Simulation summary

PBEsol predicts that IrV3Zr2 [R-3m, No. 166] has a density of states within about 0.4 eV of the Fermi level of 0.894 states/eV per atom, a shear modulus (Hill average) of 70.12 GPa, a Young's modulus (Hill average) of 187.5 GPa, an elastic constant C11 of 268.5 GPa, an elastic constant C12 of 133.6 GPa and an elastic constant C13 of 155.9 GPa.

TASK gives the neutral hydrogen interstitial (H_i) in Pd6Ba2BAs [C2/m, No. 12] (supercell of 30 atoms) a density of states within about 0.4 eV of the Fermi level of 0.417 states/eV per atom.

PBEsol gives Ni substituting for Cu in MgPtCuIn [F-43m] (1 in 8) a density of states within about 0.4 eV of the Fermi level of 0.325 states/eV per atom.

optB88-vdW gives Pd25Nb9Ge2 [Immm, No. 71] (dopant pair: middle) a density of states within about 0.4 eV of the Fermi level of 0.535 states/eV per atom.

r2SCAN gives a fluorine atom occupying a nitrogen lattice site (F_N) (site 2 of 2) in Al8C3N4 [R-3m, No. 166] (substitution level 1/12) a density of states within about 0.4 eV of the Fermi level of 0.079 states/eV per atom.

OFR2 gives Nb2TiGe6 [C222, No. 21] a density of states within about 0.4 eV of the Fermi level of 0.331 states/eV per atom.

PBEsol gives Sn3Ag2GeTe6 [P-1, No. 2] a density of states within about 0.4 eV of the Fermi level of 0.347 states/eV per atom.

mBEEF predicts that an iron atom occupying an iridium lattice site (Fe_Ir) (4-fold site) in Ir3MgSr2Sb4 [C222, No. 21] (substitution level 1/9) has a density of states within about 0.4 eV of the Fermi level of 0.455 states/eV per atom, a spin polarisation near the Fermi level of -5.86 %, a net spin moment of the cell of 3.248 μB and a largest spin moment on one atom of 2.990 μB.

r2SCAN predicts that the neutral hydrogen interstitial (H_i) in ZnY4N3 [P63/mmc, No. 194] (supercell of 48 atoms) has a density of states within about 0.4 eV of the Fermi level of 0.375 states/eV per atom.

r2SCAN predicts that neutral antisite titanium on the aluminum sublattice (Ti_Al) in AlPtCoTi [I-4m2, No. 119] (supercell of 32 atoms) (remark: doubtful: the cells may be in different spin or electronic states, so their differences needn't come from the stated change) has a density of states within about 0.4 eV of the Fermi level of 0.528 states/eV per atom and a net spin moment of the cell of 3.693 μB.

PBEsol gives Au3O4 [P21/c, No. 14] a density of states within about 0.4 eV of the Fermi level of 0.382 states/eV per atom, a shear modulus (Hill average) of 28.97 GPa, a Young's modulus (Hill average) of 77.78 GPa, a Poisson's ratio (Hill average) of 0.342, a longitudinal speed of sound in a polycrystal of 3.280 km/s and a transverse speed of sound in a polycrystal of 1.605 km/s.

WC predicts that Nb4TaSe2S2 [C2/m, No. 12] has a density of states within about 0.4 eV of the Fermi level of 0.527 states/eV per atom.

optB88-vdW gives PdTiMg [P4/nmm, No. 129] a density of states within about 0.4 eV of the Fermi level of 0.614 states/eV per atom.

r2SCAN predicts that an indium atom occupying a bismuth lattice site (In_Bi) in BiPd2O4 [P-1, No. 2] (substitution level 1/4) has a density of states within about 0.4 eV of the Fermi level of 0.198 states/eV per atom.

r2SCAN predicts that Ga substituting for Si (3-fold site) in ZrPtSi2 [Cmcm] (1 in 36) has a density of states within about 0.4 eV of the Fermi level of 0.238 states/eV per atom.

BEEF-vdW gives Bi substituting for Pt in PtCu3 [Pm-3m] (1 in 8) a density of states within about 0.4 eV of the Fermi level of 0.308 states/eV per atom.

HSE06 predicts that IrCu2Al4 [Cmmm] has a density of states within about 0.4 eV of the Fermi level of 0.187 states/eV per atom, a shear modulus (Hill average) of 90.50 GPa, a Young's modulus (Hill average) of 224.3 GPa and a Poisson's ratio (Hill average) of 0.239.

optPBE-vdW gives a neutral vacancy on the magnesium sublattice (V_Mg) in Ga2Ni2LaMg [P-3m1, No. 164] (supercell of 24 atoms) a density of states within about 0.4 eV of the Fermi level of 0.662 states/eV per atom.

HSE06 gives a neutral vacancy on the titanium sublattice (V_Ti) (next to 8 Al and 4 Ti) in Al4AgTi3 [P2/m, No. 10] (supercell of 32 atoms) a density of states within about 0.4 eV of the Fermi level of 0.500 states/eV per atom.

r2SCAN+SOC gives a platinum atom occupying a silver lattice site (Pt_Ag) in CuAgSr6 [P-31c, No. 163] (substitution level 1/4) a density of states within about 0.4 eV of the Fermi level of 0.848 states/eV per atom.

HSE06 gives Fe substituting for Al (site 3 of 5) in InAl5N4P2 [Cm] (1 in 15) a density of states within about 0.4 eV of the Fermi level of 0.038 states/eV per atom, a spin polarisation near the Fermi level of 0.08 %, a net spin moment of the cell of 3.502 μB and a largest spin moment on one atom of 3.327 μB.

HSE06 predicts that a sodium atom occupying a zirconium lattice site (Na_Zr) in Zr2Mg [C2/m, No. 12] (substitution level 1/24) has a density of states within about 0.4 eV of the Fermi level of 0.496 states/eV per atom.

TM gives a neutral vacancy on the sulfur sublattice (V_S) (site 3 of 4) in SnTi2TaS8 [C2/m, No. 12] (supercell of 24 atoms) a density of states within about 0.4 eV of the Fermi level of 0.390 states/eV per atom.

PBEsol gives 1T-hafnium ditelluride [P-3m1, No. 164] a density of states within about 0.4 eV of the Fermi level of 0.257 states/eV per atom.

SOGGA11 predicts that a neutral vacancy on the iridium sublattice (V_Ir) in SnZnPdIr [I-4m2, No. 119] (supercell of 32 atoms) has a density of states within about 0.4 eV of the Fermi level of 0.395 states/eV per atom.

HSEsol gives a tin atom occupying an indium lattice site (Sn_In) in In2BaSb [P4mm, No. 99] (substitution level 1/16) a density of states within about 0.4 eV of the Fermi level of 0.269 states/eV per atom.

PBEsol gives Al8In8S15I [Cm, No. 8] a density of states within about 0.4 eV of the Fermi level of 0.056 states/eV per atom.

r2SCAN+SOC gives Ga3CuBa2Ge4 [P-4m2, No. 115] a density of states within about 0.4 eV of the Fermi level of 0.288 states/eV per atom.

PBEsol gives a neutral vacancy on the selenium sublattice (V_Se) in CuTa4Te4Se4 [F-43m, No. 216] (supercell of 52 atoms) a density of states within about 0.4 eV of the Fermi level of 0.612 states/eV per atom.

PBEsol gives an indium atom occupying a silver lattice site (In_Ag) in AgCrY2C [P4/mmm, No. 123] (substitution level 1/6) a density of states within about 0.4 eV of the Fermi level of 0.577 states/eV per atom, a spin polarisation near the Fermi level of -19.25 %, a net spin moment of the cell of 13.83 μB and a largest spin moment on one atom of 2.045 μB.

PBEsol predicts that a gallium atom occupying a copper lattice site (Ga_Cu) (site 2 of 3) in eta2-CuAl (x_Ga = 6.67%) has a density of states within about 0.4 eV of the Fermi level of 0.229 states/eV per atom.

HISS gives Nb6RuAu [Pm-3] a density of states within about 0.4 eV of the Fermi level of 0.583 states/eV per atom.